DFT results

| formula | space group | case | method | remark | result |
|---|---|---|---|---|---|
| Zn₂SnSiAs₄ | I4̄ | free holes | r2SCAN with spin–orbit coupling | The undoped crystal's own electrons and holes change the coefficient by 10 μV/K or more up to 10¹⁸ per cm³ at 900 K, and the second set's often at heavier doping and lower temperature too. Those values hang on the gap, and on giving electrons and holes the same relaxation time. r2SCAN usually makes a gap too narrow. HSE06 gives these bands a gap of 1.31 eV | highest power factor over relaxation time (with a coefficient of at least 100 microvolt per K, 300 K) 8.1 ×10¹⁰ W/(m K² s); highest power factor over relaxation time (with a coefficient of at least 100 microvolt per K, 600 K) 35 ×10¹⁰ W/(m K² s) |
| Ba₅CrN₅ | C2/m | T = 300 K | r2SCAN+rVV10 | - | median speed (heat carriers along the best direction) 1.9 km/s; median lifetime (heat carriers along the best direction) 26 ps |
| cesium hexafluorohafnate | P3̄m1 | free holes | r2SCAN with spin–orbit coupling | The holes are so heavy that they may hop rather than move in bands, which the calculation assumes | Seebeck coefficient at 300 K (doping 1e+18 per cm³) 834 μV/K; Seebeck coefficient at 300 K (doping 1e+19 per cm³) 636 μV/K; Seebeck coefficient at 300 K (doping 1e+20 per cm³) 439 μV/K; Seebeck coefficient at 300 K (doping 1e+21 per cm³) 248 μV/K |
| Cu₂MoSe₄ | I4̄2m | - | r2SCAN+rVV10 and r2SCAN | - | electron Frohlich coupling 0.147; electron polaron binding 4.1 meV; electron polaron mass 1.3 m_e; hole Frohlich coupling 0.107; hole polaron binding 3.1 meV; hole polaron mass 0.76 m_e |
| Sr₂NbWN₅ | Cmc2₁ | T = 600 K | r²SCAN | - | median speed (heat carriers along the worst direction) 2.1 km/s; median lifetime (heat carriers along the worst direction) 5.6 ps |
| SrTiGeO₅ | P2₁/c | T = 600 K | r²SCAN | - | lattice thermal conductivity (a) 2.6 W/(m K); lattice thermal conductivity (b) 2.2 W/(m K); lattice thermal conductivity (c) 2.2 W/(m K) |
| Ruddlesden-Popper barium orthoplumbate | I4/mmm | free holes | r2SCAN with spin–orbit coupling | - | highest power factor over relaxation time (300 K) 39 ×10¹⁰ W/(m K² s); highest power factor over relaxation time (600 K) 54 ×10¹⁰ W/(m K² s); highest power factor over relaxation time (900 K) 58 ×10¹⁰ W/(m K² s) |
| Cu2CdGeTeS3 | Cm | - | HSE06 with spin–orbit coupling | - | undoped conductivity over relaxation time (600 K) 4.9e-05 ×10¹⁸ per Ω m s; undoped conductivity over relaxation time (900 K) 0.0044 ×10¹⁸ per Ω m s |